[r2SCAN+rVV10] a free-standing (101) film of 4 cation layers cut from polar orthorhombic (Pca21) Hf0.5Zr0.5O2, polar axis c, Hf and Zr in alternate planes, 1×2 cell, with 1 × (O²⁻ added on the positive face and O²⁻ taken off on the negative face) per 74 Å² cell (remark: not checked against measurements; it may have no barrier to the lower form; only metastable): cation interlayer distance d_1,2, counted from the positive polar face = 1.513 Å, cation interlayer distance d_2,3, counted from the positive polar face = 1.962 Å, cation interlayer distance d_3,4, counted from the positive polar face = 1.644 Å
[r2SCAN-D4//ωB97X-D3(BJ)] intermediate complex in the ligand exchange HfF4 + AlCl3 → HfClF3 + AlCl2F in the gas phase, singlet state, after bond formation but before bond cleavage (remark: not checked against measurements): H − H(separated reactants) at 298 K = -133.2 kJ mol⁻¹
[ωB97M(2)//PBE0-D3(BJ)] the gas-phase reaction HfCp2(NEt2)2 → HfCp2(NEt2) + NEt2 (remark: not checked against measurements): bond-breaking enthalpy at 298 K = 310.3 kJ mol⁻¹
[r²SCAN] indium zinc oxide (amorphous, 1 In per 3 Zn), O atom (bonded to 1 In and 3 Zn; 3.06 Å from the defect) at interstitial H (charge +1; as a hydroxyl; nearest metals Zn at 2.4 Å, Zn at 2.4 Å, Zn at 2.5 Å, Zn at 2.9 Å and Zn at 2.9 Å) (remark: such values missed their lab check; a learned potential made the glass): oxygen-17 quadrupolar coupling C_Q = 1.05 MHz, quadrupole asymmetry parameter η = 0.07
[r²SCAN] Al (Fm-3m, #225), under uniaxial tension along [110], all other stress components relaxed: lateral strain ε_lat normal to the plane containing the load axis and [001] at 15% longitudinal tensile strain = -2.3 %, lateral strain ε_lat normal to the plane containing the load axis and [001] at 17.5% longitudinal tensile strain = -2.6 %
[rev-vdW-DF2//r2SCAN+rVV10] OH-terminated amorphous Ta2O5 (4.7 OH nm⁻²), reaction [C5H7O2]* + HfCl4 → Cl* + [C5H7O2]HfCl3* at a full inhibitor layer of acetylacetone (enol) (bound by Hacac + OH* → C5H7O2* + H2O; 3.1 per nm²), supercell area of 1.27 nm² (remark: not checked against measurements; from a constrained structure, not a true saddle; one patch of a glass that a learned potential made; the slab has a lower form; the top may be a constrained point on the way into the layer): energy of the transition state with respect to the separated reactants = -0.29 eV
[GGA-PBEsol] LiTaO3 (R3c), LiNbO3-type structure, in uniaxial strain normal to (0001), lateral lattice held (remark: not checked against measurements; in r2SCAN an instability sets in before the peak): ideal strength under uniaxial strain (first maximum of the true stress) = 30.6 GPa, nominal tensile strain at the stress maximum = 21 %
[r²SCAN] amorphous mixed oxide of indium, gallium and zinc in the atomic proportions 5:1:3, Zn atom (bonded to 4 O; 2.52 Å from the defect) at interstitial H (charge -1; as a hydroxyl; nearest metals Zn at 2.5 Å, Zn at 2.6 Å, Zn at 2.6 Å, In at 2.9 Å and In at 2.9 Å) (remark: such values missed their lab check; a learned potential made the glass; metals trap two of the electrons, and in HSE06 such forms are almost never as stable as charge +1; includes a lasting rearrangement of the glass): ⁶⁷Zn C_Q = 20.9 MHz, quadrupole asymmetry parameter η = 0.49